Computed values

1. the reaction H2* → 2 H* on Mo(110) precovered with 7.1 F per nm², 1.12 nm² cell: harmonic transition-state theory on r²SCAN+rVV10//rev-vdW-DF2 (remark: the same calculation in rev-vdW-DF2 missed its lab check on clean surfaces' barriers; the layer rearranges into a higher form than its reference, and a lower one may exist; the saddle has no imaginary mode on a rigid slab; the saddle is mainly another motion than the bond's breaking) log10 of the forward rate constant in s⁻¹ (200 °C) 12.4, log10 of the forward rate constant in s⁻¹ (300 °C) 12.5, log10 of the forward rate constant in s⁻¹ (400 °C) 12.6
2. near-interfacial N-centered dangling bond in Al2O3-on-Al0.25Ga0.75N(0001) (back-bond atoms: 2 Ga, 1 Al), 1.1 Å into the Al0.25Ga0.75N from interface 2, the N face, (000-1), of Al0.25Ga0.75N against Al2O3, total charge +1, reaction: among the atoms of N-H + H on an anion, a step that breaks N-H and O-H and forms N-H and O-H: r²SCAN + harmonic transition-state theory (remark: one path at one site in one model; a more direct path may be much lower; more than one step, with one saddle converged; only H's modes are counted; no tunnelling; not checked against measurements) kinetic isotope effect on the forward rate, hydrogen over deuterium (at 125 °C) 4.4, kinetic isotope effect on the forward rate, hydrogen over deuterium (at 400 °C) 2.6, kinetic isotope effect on the reverse rate, hydrogen over deuterium (at 125 °C) 4.4, kinetic isotope effect on the reverse rate, hydrogen over deuterium (at 400 °C) 2.6
3. bare Ru(0001) surface, reaction Et* → CH2=CH2* + H* (ligand's decomposition on a metal; following C2H6 → Et* + H), 1.01 nm² surface cell: transition-state theory on RPBE//r²SCAN+rVV10 log10 of the rate constant of crossing the barrier in s⁻¹ (100 °C) 8.9, log10 of the rate constant of crossing the barrier in s⁻¹ (200 °C) 9.7, log10 of the rate constant of crossing the barrier in s⁻¹ (300 °C) 10.2, log10 of the rate constant of crossing the barrier in s⁻¹ (400 °C) 10.6
4. cubic Zr3Al (Pm-3m), Zr_Al–Al_i complex, energetically most favorable configuration among those sampled: RPBE + dilute-defect thermodynamics with r²SCAN vibrations (remark: not checked against measurements) log10 of the equilibrium concentration per lattice site at 400 °C (stoichiometric crystal) -24.5, log10 of the equilibrium concentration per lattice site at 400 °C (0.2 at.% excess Al) -25.2, log10 of the equilibrium concentration per lattice site at 400 °C (0.2 at.% excess Zr) -23.9
5. Si(110) covered with hydrogen except at the reacting site, band of the Si-Si stretch of SiH3 bonded to Si (mixed with the motion of the slab's own bonds; one mode per cell) at the reacting site before the step SiH3* → SiH* + H2(g) (at two bonded surface atoms (Si-SiH3 and Si-H)), cell area 1.3 nm²: r²SCAN+rVV10 (remark: not checked against measurements; this method's intensities are noisy on Si and Ge, and weak ones by twofold or more; less sure, as it couples to atoms that were held) infrared intensity (per cell, field normal to the surface) 0.0 km/mol
6. low-density amorphous InGaZnO4 (5.24 g/cm³), Zn atom (neighbours O at 1.97, 2.02, 2.04 and 2.09 Å; H at 1.74 Å; nearest metal In at 2.99 Å; 1.74 Å from the defect) at interstitial H (charge 0; as H on metal; nearest metals Zn at 1.7 Å, Zn at 2.3 Å, Zn at 2.9 Å, Ga at 3.1 Å and In at 3.4 Å): LAK on r²SCAN geometries (remark: a learned potential made the glass; this form is never the stable one in HSE06) net s spin on the atom (in its PAW sphere) -0.001 electrons, net p spin on the atom (in its PAW sphere) 0.008 electrons, net d spin on the atom (in its PAW sphere) 0.081 electrons
7. Si solute at the Σ9 (221)[1-10] STGB in fcc Cu, substitutional (Cu replaced), solute loading 2.61 atoms per nm²: PBEsol + Landauer transport (remark: the same calculation in r2SCAN missed its lab check on pure metals' clean boundaries; may not be converged) specific resistance added to the clean boundary's 0.034 fΩ m², specific resistance 0.281 fΩ m², mean electron reflection probability 24.2 %, Landauer conductance per area 0.8636 ×10¹⁵ S/m²
8. amorphous SiO2 with a surface Si-CH3 density of 4.1 nm⁻², surface C atom (bonded to 4 H; 2.3 Å below the adsorbate-free surface's top heavy atom) beside reacted atomic H (turned into CH4 (with CH3 from the slab, with no bond to the surface)), adsorbate coverage of 0.69 per nm²: HSE06 ΔSCF on r²SCAN+rVV10 geometries (remark: its lab check passed, but had no case like this; one small patch, and a learned potential made the glass; other products may be lower) core-level C 1s binding energy (from the vacuum level of the adsorbate-free surface, calibrated to one measured line) 289.03 eV
9. non-crystalline In–Ga–Zn oxide with [In]:[Ga]:[Zn] = 5:1:6, Zn atom (bonded to 5 O; 3.95 Å from the defect) at an O vacancy holding one H (charge +1; as H on metal; the missing O was bonded to 2 In and 2 Zn; nearest metals Zn at 2.0 Å, In at 2.2 Å, Zn at 2.2 Å, In at 2.3 Å and Ga at 3.7 Å): LAK on r²SCAN geometries (remark: such values missed their lab check; a learned potential made the glass) quadrupole coupling C_Q of ⁶⁷Zn 22.6 MHz
10. single Ru atom on unsupported monolayer hexagonal BN with a one-ring, six-atom pore: r²SCAN+rVV10 (remark: not checked against measurements; the atom falls into the opening, which then holds it; leaving the opening costs more) barrier to pass through the sheet from where it lands 0.00 eV
11. surface-fluorinated α-Al2O3(0001), 15.3 F nm⁻², reaction Al(NH3)2* + 3 F* → Al vacancy + AlF3(NH3)2(g) at a top Al atom (originally bonded to 3 O and 3 F), 1.37 nm² surface cell: rev-vdW-DF2//r²SCAN+rVV10 (remark: not checked against measurements) desorption energy of the etch product 1.95 eV
12. LaNiIn4 (Cmcm), r2SCAN structure, axes a < c < b: r²SCAN + Boltzmann transport with a constant mean free path (remark: not checked against measurements) transverse orbital magnetoresistance Δρ/ρ (averaged over three axes, with field times mean free path at 100 T nm) 3.0 %, transverse orbital magnetoresistance Δρ/ρ (averaged over three axes, with field times mean free path at 1000 T nm) 60 %, longitudinal orbital magnetoresistance Δρ/ρ (averaged over three axes, with field times mean free path at 100 T nm) 1.5 %, longitudinal orbital magnetoresistance Δρ/ρ (averaged over three axes, with field times mean free path at 1000 T nm) 21 %
13. perovskite SrTiO3 supercell of 8 formula units with 1 Ti replaced by Al and 1 H added interstitially, minimum-energy configuration among those sampled, fully optimized, P1 symmetry, a ≤ b ≤ c in pseudocubic notation: PBEsol on r²SCAN+rVV10 geometries (remark: not checked against measurements) mean Born effective charge of Sr along a 2.54 e, mean Born effective charge of Sr along b 2.57 e, mean Born effective charge of Sr along c 2.55 e, mean Born effective charge of Ti along a 6.81 e, mean Born effective charge of Ti along b 6.56 e, mean Born effective charge of Ti along c 6.91 e
14. Rh adatom on free-standing 1H-MoSe2 monolayer with a MoSe_3 vacancy cut from the upper face, one Mo removed with three of its Se neighbours, adatom binding site reached from the lower side: r²SCAN+rVV10 (remark: this method missed its lab check) height above the sheet's mid-plane -0.31 Å
15. beta-silicon nitride, interstitial zinc: r²SCAN (remark: the spin is unsure; a lower state may be missing) unpaired electrons (charge +2) 0.0, unpaired electrons (charge +1) 1, unpaired electrons (charge 0) 0.0, unpaired electrons (charge -2) 0.0, local moment on the Zn atom (charge +1, in its PAW sphere) 0.39 μB
16. the gas-phase dissociative ionization e⁻ + ZrCl(OMe)3 → ZrCl(OMe)2 + OCH3⁺ (rearranged) + 2 e⁻: B2GP-PLYP-D3(BJ)//ωB97X-D3(BJ) (remark: not checked against measurements) thermochemical threshold energy at 0 K 12.14 eV